Simulation summary

The etch step (*O)2Si(CH3)2 + HF(g) + NH3(g) → (*O)SiF(CH3)2 + *OH + NH3(g) (HF breaking the Si-O back bond, with NH3 as the proton's relay) on amorphous SiO2 with 4.1 Si-CH3 per nm² (at the Si that starts bonded to O at 1.64, O at 1.65, C at 1.84 and C at 1.85 Å, whose 1.64 Å bond breaks, 1.45 nm² cell) was studied in r2SCAN+rVV10 (remark: not checked against measurements; one patch of a glass that a learned potential made; one site of one small amorphous model), where its co-adsorption energy of both molecules before reaction (negative if bound) equals -1.23 eV and its reaction energy (from the separated reactants to the separated products, at the best site found) equals -1.26 eV.
Within rev-vdW-DF2//r2SCAN+rVV10, the etch step *Hf + *OH + HF(g) + NH3(g) → *Hf-F + H2O(g) + NH3(g) (HF turning OH into H2O, with NH3 as the proton's relay) on amorphous HfO2 slab with an areal density of 6.7 OH per nm² (1.19 nm^2 surface supercell) (remark: not checked against measurements; one patch of a glass that a learned potential made) is found to have a co-adsorption energy of both molecules before reaction (negative if bound) of -1.44 eV, a reaction energy (from the separated reactants to the separated products) of 0.29 eV and a reaction energy (from the separated reactants to the separated products, at the best site found) of -0.72 eV.
Within r2SCAN+rVV10, the etch step (*Si)3SiBr + H2O(g) + H2O(g) → (*Si)3Si(OH) + HBr(g) + H2O(g) (H2O replacing Br, with a second H2O as the proton's relay) on Br-terminated Si(111) (one Br per surface Si atom) (supercell cross-section 1.15 nm²) (remark: not checked against measurements) is found to have a co-adsorption energy of both molecules before reaction (negative if bound) of -0.54 eV, a reaction energy (from the separated reactants to the separated products) of 0.06 eV, a reaction energy (from the separated reactants to the adsorbed products, before desorption) of -0.76 eV and a desorption energy of both gaseous products of 0.82 eV.
Within r2SCAN+rVV10, the etch step (*N)2(*NH)SiF + HF(g) + H2O(g) → (*N)2SiF2···*NH2 + H2O(g) (HF adding across the Si-N back bond (to *NH), with H2O as the proton's relay; biaxially strained by +4%) on β-Si3N4(0001) with 6.0 × 10¹⁴ NH2/cm² and 6.0 × 10¹⁴ NH/cm² (supercell cross-section 1.62 nm²) (remark: not checked against measurements) is found to have a co-adsorption energy of both molecules before reaction (negative if bound) of -1.45 eV.
Within HSE06-D3(BJ)//r2SCAN+rVV10, the etch step (*Ge)2(*GeH)Ge(OH) + HF(g) + HF(g) → (*Ge)2(*GeH)GeF + HF(g) + H2O(g) (HF replacing OH, with a second HF as the proton's relay) on germanium (100)-(2×1) surface whose dimers each carry one OH and one H, with OH always on the same side of the row (at the Ge (initially O 1.80 Å, Ge 2.44/2.45/2.52 Å) where the 1.80 Å bond breaks, 1.28 nm² cell area) (remark: not checked against measurements) is found to have a co-adsorption energy of both molecules before reaction (negative if bound) of -1.54 eV, a reaction energy (from the separated reactants to the separated products) of -0.23 eV, a reaction energy (from the separated reactants to the adsorbed products, before desorption) of -1.14 eV and a desorption energy of both gaseous products of 0.91 eV.
Within r2SCAN+rVV10, the etch step (*Ge)(*GeH)(*Si)Si(OH) + H2O(g) + H2O(g) → (*Ge)(*Si)Si(OH)2 + *GeH2 + H2O(g) (H2O breaking the Si-Ge dimer bond, with a second H2O as the proton's relay) on Si0.5Ge0.5(100)-(2×1), with one H on each dimer atom (at the Si that starts bonded to O at 1.66, Si at 2.36, Ge at 2.40 and Ge at 2.46 Å, whose 2.46 Å bond breaks, 1.22 nm² cell) (remark: not checked against measurements; one random arrangement of the alloy) is found to have a co-adsorption energy of both molecules before reaction (negative if bound) of -0.94 eV, a reaction energy (from the separated reactants to the separated products) of -1.06 eV, a reaction energy (from the separated reactants to the adsorbed products, before desorption) of -1.29 eV and a desorption energy of the gaseous product of 0.23 eV.
The etch step *Ga + *NH2 + HF(g) + H2O(g) → *Ga-F + H2O(g) + NH3(g) (HF turning NH2 into NH3, with H2O as the proton's relay) on GaN(10-10), with one NH2 on each top Ga and one H on each top N (0.99 nm² cell) was studied in r2SCAN+rVV10 (remark: not checked against measurements), where its co-adsorption energy of both molecules before reaction (negative if bound) equals -1.56 eV, its reaction energy (from the separated reactants to the separated products) equals -0.78 eV, its reaction energy (from the separated reactants to the separated products, at the best site found) equals -0.94 eV and its reaction energy (from the separated reactants to the adsorbed products, before desorption) equals -1.44 eV.